Calculated properties

| Compound | Symmetry | System | Method | Remark | Result |
|---|---|---|---|---|---|
| Ti2Cu3Al | P63/mmc | neutral Al vacancy, 36-atom cell, from the pure elements | r²SCAN | - | defect formation enthalpy ΔHf 3.0 eV |
| SnGe8C | R3m | - | PBEsol | - | elastic constant C33 155.7 GPa; elastic constant C44 38.99 GPa; Poisson's ratio (Hill) 0.263; calculated Vickers hardness (empirical relation) 5.952 GPa; longitudinal acoustic velocity (polycrystalline average) 4.743 km s⁻¹; transverse elastic wave velocity in the polycrystal 2.691 km s⁻¹ |
| TaNb2Al intermetallic | P4/mmm | Mn_Ta center, 1 in 8 | r²SCAN | - | ΔE_sub 1.2 eV |
| RhIn5 intermetallic | I4/mcm | Pb_In center (10-fold site), 1 in 20 | PET-OMat-S (machine-learned potential) | - | ΔE_sub 0.6 eV |
| InAl3P2Sb2 | P3m1 | (11-20) surface, 4.2 Å film | HSE06 | - | calculated energy band gap 2.4 eV |
| Sr2Ca4La intermetallic | P3m1 | (11-20) surface plane, 3.9 Å film | HSE06 | - | electron work function 2.7 eV |
| RuPt intermetallic | P4/mmm | (110) surface plane, 5.7 Å film | r²SCAN | - | electron work function 5.2 eV |
| Co8Ni2Pt | C2/m | - | PBEsol | - | ΔHf 0.0 eV per atom |
| dicalcium cuprate (Ca2CuO3) | Immm | Pt_Cu center, 11.1% Pt | r²SCAN | - | unit-cell parameter a 3.253 Å; unit-cell edge length b 3.804 Å; unit cell dimension c 12.11 Å; doped-site bond distance d_avg, averaged over the 4 nearest neighbours 2.006 Å; lattice volume change on a per-atom basis 0.799 % |
| Ti4Fe3Pd | P4/mmm | - | r²SCAN | doubtful | density of states N(E) averaged over approximately EF ± 0.4 eV 0.669 states/eV per atom; spin polarization near EF 12.09 %; maximum atom-resolved spin moment 1.561 Bohr magnetons |
| chalcopyrite-type zinc tin diphosphide | - | Hf_Zn center, 1 in 8 | r²SCAN | - | unit-cell parameter a 5.691 Å; unit cell dimension c 11.41 Å; doped-site bond distance d_avg, averaged over the 4 nearest neighbours 2.485 Å; lattice volume change on a per-atom basis 2.212 % |
| YZr5Zn6 | Immm | (001) surface, 7.1 Å film | r²SCAN | - | surface energy σ 1.8 J m-2 |
| ScRhAs (scandium rhodium arsenide) | P-62m | (10-10) surface plane, 11.4 Å film | HSE06 | doubtful: it includes the strain energy of another functional's geometry | surface energy σ 1.7 J m-2 |
| Ni7GaAs2 | I4/mmm | Si substituting for As, 1 in 10 | r²SCAN | - | ΔE_sub -0.5 eV |
| PtSnS3Se | Cm | - | r2SCAN+D3(BJ) | - | average layer-to-layer distance 5.750 Å |
| Mn3CoSi4 (manganese cobalt silicide) | R3 | Ni_Co center, 1 in 4 | PET-OMat-S (machine-learned potential) | - | ΔE_sub 0.2 eV |
| SnGeBi2Te5 | R3m | neutral Ge vacancy, 36-atom cell, from the pure elements | rev-vdW-DF2 | doubtful: it includes the strain energy of another functional's geometry | defect formation enthalpy ΔHf 1.5 eV |
| BaCu2Si (barium copper silicide) | Pmmn | Si_i^0 center, 32-atom cell, from the pure elements | PBEsol | - | defect formation enthalpy ΔHf 1.0 eV |
| LaNi2Zn5 intermetallic | - | (010) surface slab, about 7 Å thick (on the ordered crystal's own axes), with Mg for the outermost Zn | optB88-vdW | - | electron work function 3.2 eV |
| Ti4ZnN2 (titanium zinc nitride) | Cmcm | V_Ti^0 center (3-fold site), 42-atom cell, from the pure elements | r²SCAN | - | defect formation enthalpy ΔHf 3.2 eV |
| ScSe2 | P-1 | sheet, 2 layers | r²SCAN | - | hole effective mass (harmonic mean over directions) 1.172 mₑ |
| HfAgGe2 (hafnium silver germanide) | P4/nmm | - | rev-vdW-DF2 | doubtful: it includes the strain energy of another functional's geometry | ΔHf -0.3 eV per atom |
| brownmillerite-type C2A | - | Se_Al center (4-fold site), 1 in 8 | PBEsol | - | net spin magnetization integrated over the cell 1 Bohr magnetons; maximum atom-resolved spin moment 0.218 Bohr magnetons |
| Ti4SiN2 | Cmcm | - | vdW-DF-cx | - | density of states N(E) averaged over approximately EF ± 0.4 eV 0.515 states/eV per atom |